First-principles data

| formula | symmetry | method | result | experimental value |
|---|---|---|---|---|
| Na2ThF6 | P-62m | DFT (r2SCAN) | density 5.56 g/cm³; energy above competing phases -33 meV/atom; cohesive energy 5.32 eV/atom | - |
| SrPdF₄ | P4₂/mmc, no. 131 | r2SCAN+rVV10 | density 4.42 g/cm³; energy above competing phases 99 meV/atom; cohesive energy 4.42 eV/atom | SrPdF4 (KBrF4 type, I4/mcm): density 4.97 g/cm³ (pycnometry) |
| Rb₂CrBr₂Cl₂ | Cmce, no. 64 | r2SCAN+U | density 3.43 g/cm³; energy above competing phases -15 meV/atom | - |
| LiFeF4 | P-421m | r2SCAN+U | density 3.56 g/cm³; energy above competing phases 1 meV/atom | - |
| CsC8P | P21/m | r2SCAN+rVV10 | density 2.81 g/cm³; energy above competing phases 105 meV/atom; cohesive energy 6.62 eV/atom | - |
| ordered BaZrTe₀.₇₅Se₂.₂₅ | Pm, no. 6 | r2SCAN+D3 | density 5.71 g/cm³; energy above competing phases 8 meV/atom | - |
| K₂Mo₃S₁₃ | Cm, no. 8 | DFT (r2SCAN) | density 2.76 g/cm³; energy above competing phases 70 meV/atom; cohesive energy 3.86 eV/atom | - |
| NaPt₃O₆ | Cmmm, no. 65 | DFT (r2SCAN) | density 10.12 g/cm³; energy above competing phases -21 meV/atom; cohesive energy 4.38 eV/atom; states at Fermi level 0.16 per eV per atom | - |